Calculated properties

rev-vdW-DF2 gives the reaction Mo(CH3C(O)CC(CH3)O)(acac)2* → Mo(acac)2* + CH3C(O)CC(CH3)O* on Mo(110) (acac: acetylacetonate) a breaking Mo-O bond distance at the TS of 2.87 angstrom, a modulus of the imaginary harmonic frequency of the transition structure on a rigid slab of 31 cm^-1, a transition-state net Bader charge of the adsorbate of -3.89 e and a ZPE correction to the forward barrier of -0.04 eV.